orthorhombic ordered CsPbBr₁.₅I₁.₅ (space group #47) | PBEsol (remark: without LO-TO splitting) | highest phonon wavenumber at q = 0 (without LO–TO splitting): 117 cm^-1
alpha-Ti | PBE (remark: without LO-TO splitting) | highest phonon wavenumber at q = 0 (without LO–TO splitting): 181 cm^-1
cubic WO₃, -3% biaxial strain in the (110) plane, other dimensions held | PBE (remark: without LO-TO splitting) | highest phonon wavenumber at q = 0 (without LO–TO splitting): 704 cm^-1
trigonal Zn₃S₂Se (space group #156) | PBE+D3 (remark: without LO-TO splitting) | highest phonon wavenumber at q = 0 (without LO–TO splitting): 339 cm^-1
tetragonal Ti₂BaEuO₆ (space group #123) | MACE-MPA-0 (machine-learned potential) (remark: without LO-TO splitting) | highest phonon wavenumber at q = 0 (without LO–TO splitting): 639 cm^-1
NbSe2, sheet | MS2 (remark: without LO-TO splitting) | highest phonon wavenumber at q = 0 (without LO–TO splitting): 314 cm^-1
GaSe, two-dimensional structure | r2SCAN+D3(BJ) (remark: without LO-TO splitting) | highest phonon wavenumber at q = 0 (without LO–TO splitting): 318 cm^-1
Li6AsPO8 (space group P23) | SevenNet-l3i5 (machine-learned potential) (remark: without LO-TO splitting) | highest phonon wavenumber at q = 0 (without LO–TO splitting): 968 cm^-1